DFT results

HSE06 run on CrAu2 (Fmmm) finished: formation energy per atom = -0.16 eV atom⁻¹
MVS run on Sr2GeO4 (I4/mmm) finished: calculated minimum direct band gap = 4.415 eV
HSE06 run on zinc-blende BeS, (110) in-plane biaxial strain of -0.75% finished: calculated minimum direct band gap = 6.853 eV
r²SCAN run on TiSiO4 (Cmmm) finished: lattice parameter a = 6.221 Å, b = 6.290 Å, lattice parameter c = 2.788 Å, ρ_calc = 4.261 g/cm3, average nearest-neighbor distance ⟨dNN⟩ = 1.821 Å, average distance from Ti to its 6 nearest neighbors = 1.941 Å
PBEsol run on TaNb2W2Ru (Cmmm) (remark: without LO-TO splitting) finished: maximum zone-center phonon frequency (no LO-TO splitting) = 237 cm⁻¹
r²SCAN run on CuAuIn (Imma) finished: atomic volume = 19.1 Å3/atom
r²SCAN run on CuHf3N4 (Pm-3m) finished: total EPC strength λ = 0.421, electronic mean free path ℓ at room temperature = 6.644 nm
r²SCAN run on Ag5Sn (C2), (100) in-plane biaxial strain of -3% finished: density of states within about 0.2 eV of the Fermi energy = 0.258 states/eV per atom, average in-plane stress (σxx + σyy)/2 (tensile > 0) = -3.590 GPa
TASK run on CsRb2TeF (P4/mmm) finished: calculated bandgap energy = 4.24 eV
B3LYP run on ordered Hg0.25Cd0.75S0.75Se0.25 (R3m) finished: calculated bandgap energy = 1.31 eV
LDA run on GaP (I4mm) finished: density of states within about 0.2 eV of the Fermi energy = 0.367 states/eV per atom, average band velocity magnitude at EF = 8.463 10⁵ m/s
HSE06 run on RbAlPH (P6_3mc), (0001) in-plane biaxial strain of +3% finished: calculated bandgap energy = 2.92 eV